With DFT-PBEsol, we obtain for silver gallium disulfide [No. 140] a reflectance at 589 nm of 30.48 %, a refractive index at 193 nm of 2.178 and an extinction coefficient at 193 nm of 2.087. As measured, AgGaS2 (chalcopyrite, I-42d) has a refractive index of 2.4.
Calculations on MoW2ZrSe5S3 [No. 6] with rSCAN yield a reflectance at 589 nm of 34.84 %, a refractive index at 589 nm of 3.777, a refractive index at 193 nm of 1.875 and an extinction coefficient at 193 nm of 2.158.